Computed values

N₄PaSr₄ [C2/m, no. 12] by r2SCAN+rVV10 => electron effective mass 3.40 m₀
AuGe₃La [Cmcm, no. 63] by r²SCAN => electric field gradient Vzz at Au -7.08 ×10²¹ V/m², η of the EFG at Au 0.03